SnGeBi4Te8 (space group C2/m) was studied in LDA, where its effective mass of electrons equals 0.11 m_0.

Within HSE06@PBE, a sheet of Pb4SeS3 is found to have an EA of 2.62 eV.

Sn2Si7Ge (space group Cm) was studied in r2SCAN, where its volumetric mass density equals 3.662 g/cm³, its mean NN distance equals 2.402 Å, its lattice constant a equals 13.34 Å, its cell length b equals 4.012 Å, its c-axis lattice parameter equals 9.842 Å and its lattice angle β of the conventional cell equals 119.3 deg.

Within TPSS, the HfTiO4(010) surface (space group P21212) (t_film = 10.1 Å) is found to have an IP of 6.75 eV.

Within PBEsol, the B3 BeTe(110) surface (t_film = 5.9 Å) is found to have a calculated Eg (direct) of 1.725 eV. Experiment gives bulk BeTe (zinc blende, F-43m) a smallest direct gap of 4.1 eV (300 K, optical reflection).

the monoclinic HfO2(010) surface (space group P21/c) (t_film = 7.8 Å) was studied in HSE03, where its calculated band gap Eg equals 2.83 eV. In experiments on bulk HfO2 (monoclinic, P21/c), the band gap is 5.7 eV.

Within PBEsol, the Cu3Au-type Pt3Zn(111) surface (t_film = 6.7 Å) is found to have a surface energy of 1.74 J/m².

A sheet of InSb3Te6 (space group Cm) (1-layer) was studied in LDA, where its formation enthalpy equals -0.09 eV atom⁻¹.

the NdNi2Si2(100) surface (space group I4/mmm) (t_film = 4.0 Å) was studied in PBEsol, where its surface energy equals 1.69 J/m².

Within r2SCAN, V substituting for W in WS3 (space group Pm-3m) (1 in 8) is found to have a lattice constant a of 4.648 Å, an avg. dopant–NN distance (6 neighbors) of 2.308 Å and a ΔV_atom/V_atom of -0.675 %.

Ge substituting for P (site 2 of 2) in α-CdP2 (1-in-16 replacement) was studied in r2SCAN, where its lattice constant a equals 9.989 Å, its cell length b equals 5.442 Å, its c-axis lattice parameter equals 5.230 Å, its avg. dopant–NN distance (2 neighbors) equals 2.307 Å and its ΔV_atom/V_atom equals 1.312 %.

BiSbSe3 (space group R3m) was studied in PET-OMAD-S+D3(BJ) (machine-learned potential), where its lowest zone-centre optic mode frequency (negative when imaginary) equals 51.99 cm-1.

Within PBE, a neutral O-site vacancy (next to 2 Hf) in Hf3ZrO8 (space group I-42m) (24-site supercell, all Δμ = 0 relative to the elemental phases) is found to have a defect formation energy of 6.06 eV.

Within PBE, the (110) surface of NbRu2Al (space group Fm-3m) (8.7 Å film) is found to have a surface energy of 2.52 J/m².

CdAs2 (space group I4122) was studied in r2SCAN, where its bulk modulus equals 44 GPa.

A sheet of Hf3ZrS8 was studied in PET-OMat-S+D3(BJ) (machine-learned potential), where its formation enthalpy equals -1.60 eV atom⁻¹.

Within PBEsol, the SnSiO4(100) surface (space group C2) (t_film = 5.0 Å) (remark: doubtful: it includes the strain energy of another functional's geometry) is found to have a surface energy of 1.27 J/m².

Within LDA, the (111) surface of YSn3 (space group Pm-3m) (8.0 Å film) is found to have a surface energy of 0.56 J/m².

the SnSi3C4(11-20) surface (space group P3m1) (t_film = 4.8 Å) was studied in LDA (remark: doubtful: it includes the strain energy of another functional's geometry), where its surface energy equals 2.61 J/m².

I substituting for Cl (site 2 of 3) in K4NaCl5 (space group R-3m) (1-in-15 replacement) was studied in PBE, where its lattice constant a equals 4.448 Å, its c-axis lattice parameter equals 54.81 Å, its avg. dopant–NN distance (6 neighbors) equals 3.382 Å and its ΔV_atom/V_atom equals 2.848 %.

Within PBEsol, Li substituting for Cu in CoNiCu (space group P3m1) (11.1% Li doping) is found to have an electronic DOS in a window of about ±0.4 eV centered on the Fermi energy of 1.022 states/eV per atom, an electron spin polarization in an energy window around EF of -64.43 %, a total magnetic moment per cell of 19.57 Bohr magnetons and a maximum local spin moment of 1.687 Bohr magnetons.

Within LDA, the (11-20) surface of NiCuSb2 (space group P-3m1) (4.0 Å film) is found to have an electronic DOS in a window of about ±0.2 eV centered on the Fermi energy of 0.535 states/eV per atom.

Within PBE, a neutral N vacancy (site 1 of 3) in YSc4N5 (space group Immm) (30-atom cell) is found to have an average outward breathing displacement of the defect's nearest neighbours of 0.105 Å and a greatest distance moved by any host atom of 0.116 Å.

Within PBE+D3(BJ), the MgZnSe2(11-20) surface (space group P3m1) (t_film = 8.3 Å) is found to have an EA of 3.39 eV.

ilmenite-type MgSnO3 (space group R-3) was studied in r2SCAN (remark: doubtful: it includes the strain energy of another functional's geometry), where its formation enthalpy equals -2.39 eV atom⁻¹.

Within PBE, the L11 PtCu(10-10) surface (space group R-3m) (t_film = 6.3 Å) is found to have a workfunction of 5.17 eV.

NbW2Mo3S6Se6 (space group P-62m) was studied in rev-vdW-DF2, where its formation enthalpy equals -0.87 eV atom⁻¹.

the α-cristobalite SiO2(001) surface (space group P41212) (t_film = 8.9 Å) was studied in HSE06, where its calculated band gap Eg equals 5.32 eV. Measurements on bulk SiO2 (quartz, P3121) find a band gap of 9.0 eV (approximate).

In5GaTe3Se3 (space group Cm) was studied in r²SCAN+D3(BJ), where its atomic volume equals 32.0 Å^3/atom.

Within PBEsol, LiBiI4 (space group Imma) is found to have a calculated Eg (direct) of 1.735 eV.

A sheet of In2SeS (space group P3m1) (layer count 4) was studied in PBE+D3(BJ) (remark: doubtful), where its IP equals 5.89 eV.

Within PBE+D3(BJ), TiPtSe4 (space group C2/m) is found to have a formation enthalpy of -0.65 eV atom⁻¹.